Calculated properties

reaction H2* → 2 H* on Ni/Si-terminated NiSi(010) (axes b < a < c) by harmonic transition-state theory on RPBE//rev-vdW-DF2 -> log10 of the reverse rate coefficient in s⁻¹ per surface site at 300 °C, for unit coverages of the reacting species 3.6, log10 of the reactive sticking probability at 300 °C -6.0
surface reaction N2O_ads → NO_ads + N_ads on Mo(110) with 1.8 × 10¹⁴ cm⁻² of preadsorbed CH2CHCHCH2, simulation cell of 1.12 nm² in the surface plane by harmonic transition-state theory on RPBE//rev-vdW-DF2 (remark: the layer rearranges into a lower form than its reference; the layer has a lower arrangement that the search missed; the layer rearranges into a higher form than its reference, and a lower one may exist) -> log10 of the reverse rate coefficient in s⁻¹ per surface site at 300 °C, for unit coverages of the reacting species -10.1
surface reaction N2O_ads → N2_ads + O_ads on Rh(111) with 3.0 × 10¹⁴ cm⁻² of preadsorbed CH2CHCH2, simulation cell of 1.01 nm² in the surface plane by harmonic transition-state theory on optB88-vdW//rev-vdW-DF2 (remark: the same calculation in rev-vdW-DF2 missed its lab check on clean surfaces' barriers; no saddle was found on the path) -> log10 of the reverse rate coefficient in s⁻¹ per surface site at 300 °C, for unit coverages of the reacting species -7.7, decadic logarithm of the reactive sticking coefficient at 300 °C in the absence of blocking by the layer 0.0
CuI* → Cu* + I* on θ-CuAl2(001) terminated by Al, C2H5-precovered at 6.2 per nm², simulation cell of 1.46 nm² in the surface plane by harmonic transition-state theory on RPBE//rev-vdW-DF2 (remark: the surface itself rearranges; the layer rearranges into a lower form than its reference; an adsorbed atom has sunk below the surface; the layer has a lower arrangement that the search missed; the barrier may be too high, as the path starts above the reactants' lowest state; the saddle has no imaginary mode on a rigid slab) -> log10 of the reverse rate coefficient in s⁻¹ per surface site at 300 °C, for unit coverages of the reacting species 6.4
the reaction Al(EtCp)Cl2* → AlCl2* + (EtCp)* on Al-terminated NiAl(100) by harmonic transition-state theory on rev-vdW-DF2 (remark: this method missed its lab check on barriers) -> log10 of the reverse rate coefficient in s⁻¹ per surface site at 300 °C, for unit coverages of the reacting species 8.1, log10 of the reactive sticking probability at 300 °C 0.0
splitting of surface-bound MoCl5 into adsorbed MoCl4 and one chlorine adatom on the silicon-terminated (112) face of tetragonal MoSi2 precovered with 5.6 iodine atoms per square nanometer, simulation cell of 1.24 nm² in the surface plane by harmonic transition-state theory on RPBE//rev-vdW-DF2 (remark: the surface itself rearranges; the layer rearranges into a higher form than its reference, and a lower one may exist; the search may have missed a lower arrangement of the layer) -> log10 of the reverse rate coefficient in s⁻¹ per surface site at 300 °C, for unit coverages of the reacting species 13.1